DFT results

When a freestanding (100)-oriented Hf0.5Zr0.5O2 thin film 6 cation layers thick, cut from the ferroelectric orthorhombic Pca2_1 phase (c the polar axis, planes alternately Hf and Zr, 1×2 in-plane supercell, bare, 1 Hf replaced by Zn and 1 missing O per 51 Å² cell, dopants in the middle layers) is calculated with PBEsol on r2SCAN+rVV10 geometries (remark: not checked against measurements; the doped film is only metastable; includes a rearrangement of a face), the solution energy (taking up wurtzite ZnO and giving off monoclinic HfO2) is 1.409 eV per Zn. We ran r2SCAN+rVV10 on an m-ZrO2 (001) slab in vacuum (P21/c, 6 cation layers) (2×1 cell, bare, 1 Zn on Zr sites and 1 O vacancy per 54 Å² cell, dopants in the outermost cation layer) (remark: not checked against measurements) and found that its solution energy (taking up wurtzite ZnO and giving off monoclinic ZrO2) is -0.131 eV per Zn and its change on doping in the vacuum-level step (face near the dopants minus far face) is -0.57 eV. When an unsupported (100) thin film of β-phase (C2/m) Ga2O3 with a thickness of 6 cation layers (indices on the 12.2×3.0×5.8 Å cell, (2×1) cell, no passivation, 2 Zn_Ga and 1 V_O per 35 Å² supercell, dopants in the top cation layer) is calculated with LDA on r2SCAN+rVV10 geometries (remark: not checked against measurements), the solution energy (taking up wurtzite ZnO and giving off β-Ga2O3) is 0.386 eV per Zn and the change on doping in the vacuum-level step (face near the dopants minus far face) is -0.27 eV.